According to r²SCAN+rVV10, the (100) surface of Sc2Co2Zn (space group Immm) (5.9 Å film) has a surface energy of 2.07 J/m².
According to r²SCAN+rVV10, a Heusler MnRu2Sn(110) slab (8.7 Å thick layer) (remark: not the ground state) has a surface energy of 2.25 J/m².
At the DFT-HSE06 level, a monoclinic intermetallic CaLa2Ni4Ga2(110) slab (space group C2/m, monoclinic) (7.6 Å thick layer) (remark: doubtful: it includes the strain energy of another functional's geometry) shows a surface energy of 1.22 J/m².
At the DFT (LDA) level, the (010) surface of SrTaF7 (space group P21/m) (14.4 Å film) (remark: doubtful: it includes the strain energy of another functional's geometry) shows a surface energy of 0.37 J/m².
According to DFT-r2SCAN, a tetragonal intermetallic MnAu4Ag(110) slab (space group P4/mmm, tetragonal) (9.5 Å thick layer) (remark: not the ground state) has a surface energy of 0.92 J/m².
At the DFT (LDA) level, a tetragonal intermetallic YHfIr2(110) slab (space group P4/mmm, tetragonal) (6.8 Å thick layer) (remark: doubtful: it includes the strain energy of another functional's geometry) shows a surface energy of 1.96 J/m².
At the DFT-PBEsol level, an orthorhombic Ge5Si3C2(100) slab (space group Imm2, orthorhombic) (7.2 Å thick layer) shows a surface energy of 1.02 J/m².
At the optPBE-vdW level, the (100) surface of LaIrSn3 (space group I4mm) (11.9 Å film) (remark: doubtful: it includes the strain energy of another functional's geometry) shows a surface energy of 0.76 J/m².
According to EAM (force field), a monoclinic intermetallic PtAg2(100) slab (space group P2/m, monoclinic) (13.9 Å thick layer) has a surface energy of 1.09 J/m².
According to DFT (LDA), a (010) slab of monoclinic InBiS2 (indium bismuth sulfide) (space group C2/m, monoclinic) (9.3 Å thick layer) (remark: doubtful: it includes the strain energy of another functional's geometry) has a surface energy of 0.59 J/m².
At the DFT-r2SCAN level, the (100) surface of ScZrTaO6 (space group P42nm) (7.2 Å film) shows a surface energy of 1.32 J/m².
According to DFT (LDA), a tetragonal intermetallic Mg5Zn4(100) slab (space group I4/mmm, tetragonal) (17.5 Å thick layer) (remark: doubtful: it includes the strain energy of another functional's geometry) has a surface energy of 0.79 J/m².
According to vdW-DF, a tetragonal intermetallic Fe5Co3PdNi(110) slab (space group P4mm, tetragonal) (7.6 Å thick layer) (remark: doubtful: it includes the strain energy of another functional's geometry) has a surface energy of 2.06 J/m².
At the DFT-r2SCAN level, the (110) surface of Pd2AuCu3 (space group P4/mmm) (4.3 Å film) shows a surface energy of 1.46 J/m².
At the PET-OMat-S (machine-learned potential) level, a (100) slab of orthorhombic Rh2Sb (rhodium antimonide) (space group Pnma, orthorhombic) (11.4 Å thick layer) shows a surface energy of 1.07 J/m².
At the optB88-vdW level, the (001) surface of Rh5NiIn6 (space group P2/m) (6.8 Å film) (remark: doubtful: it includes the strain energy of another functional's geometry) shows a surface energy of 1.14 J/m².